Computed values

Within r2SCAN, a random alloy of Ir0.492Ag0.508 (space group Fm-3m) is found to have a mean separation between nearest-neighbor iridium atoms of 2.73 Å, a mean Ir–Ag NN distance of 2.85 Å and a mean separation between nearest-neighbor silver atoms of 2.80 Å.
Within r²SCAN+rVV10, a random alloy of In0.625Ga0.375Se (space group P63/mmc) is found to have a mean separation between nearest-neighbor indium atoms of 2.76 Å, a mean In–Ga NN distance of 2.62 Å, a mean In–Se NN distance of 2.64 Å, a mean separation between nearest-neighbor gallium atoms of 2.48 Å and a mean Ga–Se NN distance of 2.47 Å.
A randomly substituted solid solution of Mo0.744Sn0.256S2 (space group R3m, no. 160) was studied in r²SCAN+rVV10 (remark: The semilocal gap was 0.12 eV narrower at other k-points than at the end members' valleys, so the gap is too wide by about that), where its mean Mo–S NN distance equals 2.42 Å and its mean Sn–S NN distance equals 2.58 Å.
Within r2SCAN, a randomly substituted solid solution of Ca0.754Mg0.246O (space group Fm-3m, no. 225) is found to have a mean Ca–O NN distance of 2.36 Å and a mean Mg–O NN distance of 2.26 Å.
A randomly substituted solid solution of Cu2.667Ag0.333AsS4 (space group Pmn21, no. 31) was studied in r2SCAN, where its mean Cu–S NN distance equals 2.29 Å and its mean Ag–S NN distance equals 2.49 Å.
Within r²SCAN+rVV10, a random alloy of Ge0.867Hg0.133Te (space group R3m) is found to have a mean Ge–Te NN distance of 3.02 Å and a mean Hg–Te NN distance of 3.10 Å.
Within r²SCAN+U, a randomly substituted solid solution of CoPt0.25Sn0.75F6 (space group R-3, no. 148) is found to have a mean Pt–F NN distance of 1.95 Å and a mean Sn–F NN distance of 1.97 Å.
A randomly substituted solid solution of Lu2Ti0.2Sn1.8O7 (space group Fd-3m, no. 227) was studied in r2SCAN, where its mean Ti–O NN distance equals 1.96 Å and its mean Sn–O NN distance equals 2.04 Å.
Within r²SCAN+U, a randomly substituted solid solution of V0.5Ti0.5O2 (space group C2/m, no. 12) is found to have a mean V–O NN distance of 1.92 Å and a mean Ti–O NN distance of 1.94 Å.
A random alloy of Co2Mn0.25Ti0.75Sn (space group Fm-3m) was studied in r2SCAN, where its mean Co–Mn NN distance equals 2.63 Å and its mean Co–Ti NN distance equals 2.61 Å.
A randomly substituted solid solution of NiAl0.233Zn0.767 (space group Pm-3m, no. 221) was studied in r2SCAN, where its mean Ni–Al NN distance equals 2.46 Å and its mean Ni–Zn NN distance equals 2.47 Å.
A randomly substituted solid solution of TiTe1.476Se0.524 (space group P-3m1, no. 164) was studied in r²SCAN+rVV10, where its mean Ti–Te NN distance equals 2.77 Å and its mean Ti–Se NN distance equals 2.55 Å.